## Cu₂Al₂SeTe₃ (Cm, No. 8)
DFT-r2SCAN results
mean distance from Al to its 4 nearest neighbours: 2.593 Å

## Cs₂Na₂LiBr₅ (C2/m, No. 12)
DFT-PBEsol results
electron effective mass: 0.35 m_e

## Pd₆Ge₂S (P6̄2m, No. 189), (101̄0) surface, 12.0-Å-thick slab
HSE12s results
remark: doubtful: it includes the strain energy of another functional's geometry
surface energy: 1.28 J/m2

## Cd₃ZnS₃Te (P3m1, No. 156), (112̄0) surface, 8.3-Å-thick slab
HISS results
calculated smallest direct gap: 2.723 eV

## PbMn₂Br₆ (C2/m, No. 12)
HSE06+D3(BJ) results
electron effective mass: 0.77 m_e

## CaPtSiGe₂ (I4mm, No. 107), La on the Ca site, 20% La doping
OFR2 results
density of states within about 0.4 eV of the Fermi level: 0.317 states/eV per atom

## La₃Pt₂NiZnSn₂ (Amm2, No. 38), (0 1 0) surface, 19.4-Å-thick slab
DFT-HSE06 results
density of states within about 0.2 eV of the Fermi level: 0.528 states/eV per atom

## BaCaSn (Pnma, No. 62), (0 0 1) surface, 19.1-Å-thick slab
optPBE-vdW results
electron affinity: 2.39 eV

## Ga₇P₆As (R3m, No. 160), Zn on the Ga site (site 6 of 7), 1 out of 21
r²SCAN+rVV10 results
substitution energy: 0.90 eV

## Ca₂Zn₃Ga₄Al (P4̄m2, No. 115), neutral Zn-on-Ga antisite (site 2 of 3), 40-atom supercell, elemental reference states
DFT-PBEsol results
formation energy: 0.23 eV

## Y₄ScP₅ (I4/m, No. 87), neutral P-site vacancy (next to 2 Sc and 4 Y), 30-atom supercell, elemental reference states
PET-OMat-S (machine-learned potential) results
formation energy: 2.62 eV

## Ba₂La₂NiTe₂O₁₂ (R3̄, No. 148)
DFT-PBEsol results
largest spin moment on one atom: 1.546 μB

## YScGa (P4/nmm, No. 129), neutral Ga-on-Sc antisite, 24-atom supercell, elemental reference states
DFT-r2SCAN results
formation energy: -0.26 eV

## Hf₂ZrS₂Se₄, 2D sheet
DFT-r2SCAN results
ionization potential: 6.12 eV

## ScTaAl₄ (F4̄3m, No. 216)
DFT-HSE06 results
density of states within about 0.4 eV of the Fermi level: 0.184 states/eV per atom

## Ir₃Co (Pmmm, No. 47), neutral Ir-site vacancy (next to 2 Co and 10 Ir), 32 atoms per supercell
DFT-PBEsol results
density of states within about 0.4 eV of the Fermi level: 1.172 states/eV per atom
spin polarisation near the Fermi level: -8.07 %
net spin moment of the cell: 11.11 μB
largest spin moment on one atom: 1.445 μB

## MoGeSi (P4/nmm, No. 129), (1 0 0) surface, 5.1-Å-thick slab
DFT-HSE06 results
calculated band gap: 0.00 eV

## BaMgO₂ (Pnma, No. 62), (0 1 0) surface, 8.7-Å-thick slab
rigid-ion Morse (force field) results
remark: doubtful
surface energy: 1.21 J/m2

## C14 Mg₂Er, (101̄0) surface, 5.3-Å-thick slab
PET-OMat-S (machine-learned potential) results
surface energy: 0.82 J/m2

## normal spinel MnGa₂O₄
DFT-r2SCAN results
remark: not the ground state
volume: 10.8 Å³/atom

## Mn5Si3-type Zr₅Si₃, In on the Zr site (15-fold site), 1 out of 20
DFT-r2SCAN results
density of states within about 0.4 eV of the Fermi level: 0.516 states/eV per atom

## Zr₂MoB₆ (P6/mmm, No. 191), neutral interstitial B, 27-atom supercell, elemental reference states
DFT-r2SCAN results
formation energy: 4.09 eV

## YCuSTe (P2₁/c, No. 14), (0 1 0) surface, 11.0-Å-thick slab
DFT-r2SCAN results
calculated smallest direct gap: 0.684 eV

## BaPt₄Si₄, thin film exposing the (100) face, about 13 Å thick, orientation given in the ordered crystal's axes, with palladium in place of the outermost platinum
HISS+SOC results
work function: 4.03 eV

## YPtZnAl₂ (I4mm, No. 107), neutral Al-on-Pt antisite, 25 atoms per supercell
DFT-HSE06 results
density of states within about 0.4 eV of the Fermi level: 0.353 states/eV per atom

## Fe2ZnAl (P4/mmm), Si substituting for Al, 1 in 8
DFT-PBEsol results
density of states within about 0.4 eV of the Fermi level: 0.771 states/eV per atom
spin polarisation near the Fermi level: -58.27 %
net spin moment of the cell: 31.35 μB
largest spin moment on one atom: 2.048 μB

## Nb₂Sn₄S₆Se₅Cl (P3m1, No. 156), dopants far apart
DFT (LDA) results
remark: doubtful: it includes the strain energy of another functional's geometry
interaction energy of the pair (negative for attraction): -0.064 eV

## Rh2ZnB (Cmcm)
PET-OMat-S (machine-learned potential) results
bulk modulus: 195 GPa

## KLiCrO4 (I-4), (100) surface, 13.8 Å film
DFT-HSE06 results
surface energy: 0.22 J/m2

## La₉Ga₄ (I4/m, No. 87), (1 0 1) surface, 4.7-Å-thick slab
DFT-PBEsol results
density of states within about 0.2 eV of the Fermi level: 1.863 states/eV per atom

## Rh3Pt7 (C2/m), (100) surface, 6.9 Å film
DFT-PBEsol results
work function: 4.84 eV

## NaCrSe₂ (R3m, No. 160), (112̄0) surface, 3.7-Å-thick slab
rMS-RPBEl results
calculated band gap: 0.00 eV